Task: estimate the DFT-r2SCAN result for ScTaO<sub>4</sub> (scandium tantalum oxide) (P2<sub>1</sub>, No. 4) (remark: doubtful).
Answer: hole eff. mass (directional harmonic avg.) 3.401 mₑ

Q: What does rVV10 give for SnPt<sub>3</sub>S<sub>8</sub> (tin platinum sulfide) (P-3m1, No. 164)?
A: The hole eff. mass (directional harmonic avg.) is 0.550 mₑ, the Hill shear modulus is 30.69 GPa, the Hill-averaged Young's modulus is 75.99 GPa, the elastic stiffness constant C<sub>11</sub> is 170.8 GPa, the elastic stiffness constant C<sub>12</sub> is 47.67 GPa and the elastic stiffness constant C<sub>13</sub> is 27.41 GPa.

Q: What does rVV10 give for WMoS<sub>2</sub>Te<sub>2</sub> (Pm, No. 6)?
A: The hole eff. mass (directional harmonic avg.) is 1.131 mₑ.

Task: estimate the rev-vdW-DF2 result for InGa2S2Se (Cm).
Answer: hole eff. mass (directional harmonic avg.) 0.612 mₑ

Q: What does vdW-DF2 give for a freestanding sheet of InTe (indium telluride) (R-3m, No. 166) (1-layer)?
A: The hole eff. mass (directional harmonic avg.) is 2.157 mₑ.

Q: What does WC give for Sn<sub>2</sub>HfF<sub>8</sub> (tin hafnium fluoride) (C2/m, No. 12)?
A: The hole eff. mass (directional harmonic avg.) is 1.028 mₑ.

Task: estimate the DFT (LDA) result for SrAgBiSe<sub>3</sub> (strontium silver bismuth selenide) (P2<sub>1</sub>/m, No. 11) (remark: doubtful).
Answer: hole eff. mass (directional harmonic avg.) 1.145 mₑ

Q: What does SCAN+rVV10 give for Mg<sub>6</sub>S<sub>5</sub>Se (C2/m, No. 12)?
A: The hole eff. mass (directional harmonic avg.) is 0.507 mₑ.

Task: estimate the DFT-r2SCAN result for Cd3BPO7 (Cm) (remark: doubtful).
Answer: hole eff. mass (directional harmonic avg.) 1.899 mₑ

Task: estimate the EV93 result for CsKPb2Br6 (Amm2).
Answer: hole eff. mass (directional harmonic avg.) 0.800 mₑ

Task: estimate the N12 result for Ca<sub>2</sub>Ga<sub>2</sub>O<sub>5</sub> (calcium gallium oxide) (Ima2, No. 46) (remark: doubtful).
Answer: hole eff. mass (directional harmonic avg.) 1.188 mₑ

Task: estimate the DFT-r2SCAN result for Cu2GeS3 (Cmc21) (remark: doubtful).
Answer: hole eff. mass (directional harmonic avg.) 0.366 mₑ

Task: estimate the DFT-r2SCAN result for SrPb2O2Cl2 (C2/m) (remark: doubtful).
Answer: hole eff. mass (directional harmonic avg.) 2.623 mₑ

Q: What does TASK give for TaVMo<sub>2</sub>O<sub>11</sub> (tantalum vanadium molybdenum oxide) (R3m, No. 160) (remark: doubtful)?
A: The hole eff. mass (directional harmonic avg.) is 2.729 mₑ.

Task: estimate the HLE16 result for Al2Ga2TeSeS2 (Cm).
Answer: hole eff. mass (directional harmonic avg.) 0.764 mₑ and median ħω of optical transitions 5.604 eV

Task: estimate the vdW-DF result for Cu<sub>2</sub>CdHfS<sub>4</sub> (copper cadmium hafnium sulfide) (Fmm2, No. 42).
Answer: hole eff. mass (directional harmonic avg.) 1.360 mₑ